Computed values

V$_{2}$ZnN$_{4}$ (space group No. 227), using the ZnTa$_{2}$N$_{4}$ cell parameters by PBEsol (remark: without LO-TO splitting) => top optical phonon 626 cm⁻¹